First-principles data

| compound | symmetry | case | functional | remark | result | experimental value |
|---|---|---|---|---|---|---|
| hexagonal lithium sodium copper selenide (LiNa2CuSe2) | P-6m2 | -1% biaxial strain parallel to (0001) | PBEsol | - | calculated band gap 0.3 eV | - |
| InBiPBr | - | freestanding sheet, under an in-plane biaxial strain of +2% | MS2 | - | E_strained − E_unstrained 4.341 meV per atom; average in-plane stress σ2D (+ tensile, − compressive) 1.095 N/m | - |
| Cd2SSe | - | freestanding sheet | PET-OMat-S (machine-learned potential) | - | softest optical mode frequency at q = 0 (negative if unstable) 51.73 cm-1 | - |
| tetragonal ScBiO2Te | I4mm | -3% biaxial strain parallel to (110) | PBEsol | - | ε⊥ (normal to the (110) plane) 1.763 % | - |
| trigonal Sn2SSe | P3m1 | - | PBEsol | - | density ρ 5.496 g/cm^3; mean NN distance 2.760 Å; cell length a 3.955 Å; lattice parameter c 7.772 Å; average of the 6 shortest interatomic distances from the Sn site 3.014 Å | - |
| trigonal Mg2AsCl | P3m1 | +2.4% biaxial strain parallel to (0001) | MACE-MPA-0+D3(BJ) (machine-learned potential) | without LO-TO splitting | maximum zone-center phonon frequency (no LO-TO splitting) 318 cm-1 | - |
| orthorhombic AlBN2 | Pmma | - | revTPSS | doubtful: it includes the strain energy of another functional's geometry | heat of formation -0.8 eV atom⁻¹ | - |
| fcc Li | - | - | r²SCAN | - | electronic DOS in a window of about ±0.4 eV centered on the Fermi energy 0.436 states/eV per atom | - |
| trigonal Sn3SiGe5C9 | P31m | -1% biaxial strain parallel to (0001) | GLLB-SC | - | average electron effective mass 0.33 m0 | - |
| trigonal GaBP2 | P3m1 | - | HSEsol | - | calculated lowest direct band-gap energy E_dir 1.162 eV | - |
| TiPtAl2 | Fm-3m | - | r²SCAN | - | C12 120.0 GPa; C44 92.24 GPa; maximum atom-resolved spin moment 1.458 Bohr magnetons; Poisson's ratio νH in the Hill approximation 0.296; polycrystalline P-wave velocity 5.510 km/s; transverse elastic wave velocity in the polycrystal 2.966 km/s | - |
| Hf2NbC2N | P3m1 | - | r2SCAN+rVV10 | - | electronic DOS in a window of about ±0.2 eV centered on the Fermi energy 0.244 states/eV per atom | - |
| monoclinic hafnium titanium vanadium oxide (Hf2TiVO8) | Pm | +2.25% biaxial strain parallel to (010) | PBEsol | doubtful | E_strained − E_unstrained 11.92 meV per atom | - |
| nevskite (BiSe) | - | -0.5% biaxial strain parallel to (0001) | GFN1-xTB (tight binding) | - | E_strained − E_unstrained 0.332 meV per atom; mean in-plane normal stress in the tension-positive convention -0.365 GPa | - |
| rhombohedral GeTe | - | - | WC | - | calculated lowest direct band-gap energy E_dir 0.756 eV | - |
| In4Al2N3Sb3 | Cm | - | SevenNet-l3i5 (machine-learned potential) | without LO-TO splitting | maximum zone-center phonon frequency (no LO-TO splitting) 690 cm-1 | - |
| orthorhombic TaNbAsP | Imm2 | - | PET-OMAD-S (machine-learned potential) | - | average volume per atom 16 Å³ per atom | - |
| monoclinic iron cobalt boride (Fe3CoB4) | Pm | - | SevenNet-l3i5 (machine-learned potential) | - | heat of formation -0.4 eV atom⁻¹ | - |
| orthorhombic SrCaPI | Pmm2 | - | PBE+D3(BJ) | - | softest optical mode frequency at q = 0 (negative if unstable) 20.32 cm-1 | - |
| aluminum nitride (AlN) | - | - | r²SCAN | - | calculated lowest direct band-gap energy E_dir 4.897 eV | band gap = 6.1 eV (direct) |
| orthorhombic SnGe2SiO8 | Imm2 | - | rigid-ion Morse (force field) | - | isotropic shear modulus μ (Hill approximation) 75.42 GPa; isotropic Young's modulus in the Voigt–Reuss–Hill (VRH) scheme 206.5 GPa; Poisson's ratio νH in the Hill approximation 0.369; polycrystalline P-wave velocity 7.813 km/s; transverse elastic wave velocity in the polycrystal 3.561 km/s; Debye temperature from elastic constants 559.0 K | - |
| BaGdGe | Pnma | - | PBE+U | - | maximum atom-resolved spin moment 7.110 Bohr magnetons | - |
| monoclinic zinc mercury sulfide (ZnHg3S4) | Cm | - | Stillinger-Weber (force field) | - | average volume per atom 24 Å³ per atom | - |
| ZrWTe8 | P422 | - | rVV10 | - | electronic DOS in a window of about ±0.2 eV centered on the Fermi energy 0.280 states/eV per atom | - |